DFT results

r2SCAN gives MoWSi2C4 (P3m1, no. 156) (remark: without LO-TO splitting) a highest zone-center phonon frequency of 819 cm⁻¹.

HSE06 gives WPt5 (P-62m, no. 189) a volume of 15.1 Å³ per atom.